An In atom (bonded to 6 O; 2.59 Å from the defect) at interstitial H (charge -1; as a hydroxyl; nearest metals Ga at 2.4 Å, In at 2.6 Å, In at 2.6 Å, Zn at 3.0 Å and Ga at 3.2 Å) in amorphous InGaZnO4 cooled from the melt at 270 K/ps was studied in LAK on r2SCAN geometries (remark: such values missed their lab check, which had only other elements; a learned potential made the glass; it may ionize in a larger cell; metals trap two of the electrons, and in HSE06 such forms are almost never as stable as charge +1; includes a lasting rearrangement of the glass), where its indium-115 quadrupolar coupling C_Q equals -186 MHz.